Simulation summary

A Si atom (bonded to 3 Si at 2.32 to 2.36 Å; 2.1 Å from the defect's centre; 4.6 Å into the Si from the interface) at a Si vacancy (charge -2; 3.4 Å into the Si from the interface) in a stack of atomistic model 3 of SiO$_{2}$ on the (001) surface of silicon was studied in PBEsol ΔSCF on HSE06 geometries (remark: atoms' shifts narrowly missed their lab check; one small model of the interface; the frozen core made Si's shifts 12% too large in test molecules; not converged with the cell's size), where its Si 2p CLS vs. the same atom with the defect absent equals -1.02 eV and its ΔE$_{B}$^initial(Si 2p) vs. the same atom without the defect equals -0.82 eV. A Si atom (bonded to 3 O at 1.66 to 1.71 Å and 1 Si at 2.48 Å; 1.3 Å from the defect's centre; 5.4 Å into the amorphous SiO2 from the interface) at an O vacancy (charge 0; 5.4 Å into the amorphous SiO2 from the interface) in a stack of SiO2 on 4H-SiC(1-100) was studied in r2SCAN ΔSCF on HSE06 geometries (remark: atoms' shifts narrowly missed their lab check; one small model of the interface; the frozen core made Si's shifts 12% too large in test molecules; includes this model's interface dipole), where its ΔE$_{B}$(Si 2p) relative to the mean E$_{B}$ inside the 4H-SiC without the defect equals 2.48 eV.